Calculated properties

Ti3Bi in P63/mmc (-1% biaxial strain in the (0001) plane) was studied in PET-OMAD-S (machine-learned potential), where its E_strained − E_unstrained equals 2.160 meV atom⁻¹ and its mean biaxial stress (tension positive) equals -1.726 GPa. Within Stillinger-Weber (force field), ordered CdS₀.₇₅Te₀.₂₅ in P3m1, no. 156 ((0001) in-plane biaxial strain of -2.4%) is found to have an E_strained − E_unstrained of 12.44 meV atom⁻¹ and a mean biaxial stress (tension positive) of -3.268 GPa. Within GFN1-xTB (tight binding), CuAu-ordered Al₀.₅Ga₀.₅As in P4̄m2, no. 115 (+1% [100] uniaxial strain, lateral dimensions fixed) is found to have an E_strained − E_unstrained of 0.737 meV atom⁻¹ and a uniaxial stress σ (positive in tension) of 1.027 GPa. SnPS3 in P21/c (+1.5% biaxial strain in the (001) plane, other dimensions held) was studied in DFT (PBE), where its E_strained − E_unstrained equals 1.216 meV atom⁻¹ and its mean biaxial stress (tension positive) equals 0.591 GPa.